RuNi2Cu2 (space group C2/m), +1.5% biaxial strain in the (100) plane by GGA-PBEsol → density of states within about 0.2 eV of the Fermi energy 1.142 states/eV per atom, spin polarisation near the Fermi level -19.40 %, highest spin magnetic moment among all atomic sites 0.933 μ_B, E_strain 3.601 meV atom⁻¹, mean in-plane stress σ∥ (positive = tensile) 3.330 GPa
KLaRu2Se6 (space group P4/mmm) by r²SCAN → density of states within about 0.2 eV of the Fermi energy 0.550 states/eV per atom, spin polarisation near the Fermi level -20.80 %, highest spin magnetic moment among all atomic sites 1.311 μ_B
LaInPb (space group I41md) by r²SCAN+rVV10 → density of states within about 0.2 eV of the Fermi energy 0.562 states/eV per atom
MoReS2Te2 (space group P3m1), (0001)-plane biaxial strain: -4.5%, cell clamped out of plane by PBE+D3(BJ) → density of states within about 0.2 eV of the Fermi energy 0.336 states/eV per atom, mean in-plane stress σ∥ (positive = tensile) -11.13 GPa
L12 AgAu3 (space group Pm-3m), (001)-plane biaxial strain: +1.5%, cell clamped out of plane by GGA-PBEsol → density of states within about 0.2 eV of the Fermi energy 0.268 states/eV per atom, Fermi-surface average of vF 9.968 10⁵ m/s, E_strain 7.648 meV atom⁻¹, mean in-plane stress σ∥ (positive = tensile) 4.634 GPa
Ba2NiMoSe6 (space group Fm-3m), at p = 3 GPa by GGA-PBEsol → density of states within about 0.2 eV of the Fermi energy 0.813 states/eV per atom
Nb6CN2 (space group P312) by GGA-PBEsol → density of states within about 0.2 eV of the Fermi energy 0.337 states/eV per atom
Zr5C2N3 (space group R-3m), (0001) in-plane biaxial strain of -3% by r²SCAN → density of states within about 0.2 eV of the Fermi energy 0.241 states/eV per atom, E_strain 39.05 meV atom⁻¹, mean in-plane stress σ∥ (positive = tensile) -17.06 GPa